DFT results

| compound | case | functional | remark | ΔIP vs. bare film (bulk VBM reference, mean of both surfaces) [eV] |
|---|---|---|---|---|
| t-ZrO2 (112) slab in vacuum (P42/nmc, 8 cation layers) | indices for (a, b, c) = (3.6, 3.6, 5.2) Å, 2 H2O(ads) per 37 Å² on each side | r2SCAN+rVV10 | not checked against measurements; the bare film is only metastable; it may have no barrier to the lower form; sensitive to the arrangement of H; only metastable | -0.11 |
| freestanding (011)-oriented antipolar Pbca HfO2 thin film with a thickness of 8 cation layers | indices for (a, b, c) = (10.0, 5.2, 5.0) Å, 6 H2O(ads) per 72 Å² on each side | one-shot HSE06 on r2SCAN+rVV10 orbitals and geometries | not checked against measurements; some molecules are loosely bound and turn easily; sensitive to the arrangement of H | -0.84 |
| (100) slab in vacuum with 8 cation layers cleaved from bulk rock-salt AlN (space group Fm-3m) | 2×2 supercell, 2 H2O adsorbed on each surface per 32 Å² cell | one-shot HSE06 on r2SCAN+rVV10 orbitals and geometries | not checked against measurements; it may have no barrier to the lower form; sensitive to the arrangement of H; only metastable | -3.52 |
| a free-standing (111) film of 5 cation layers cut from monoclinic (P21/c) Hf0.5Zr0.5O2 | Hf and Zr in alternate planes, with 3 NH3 taken up on each face per 49 Å² cell | one-shot HSE06 on r2SCAN+rVV10 orbitals and geometries | not checked against measurements; sensitive to the arrangement of H | -2.78 |